Compound, Symmetry, Functional, Average interband contribution to Im(ε) in the 800–2500 nm range
Pd8PTe2, "C2/m, monoclinic", DFT-r2SCAN, 36
Pd2Pt4Au, "C2/m, monoclinic", DFT-r2SCAN, 72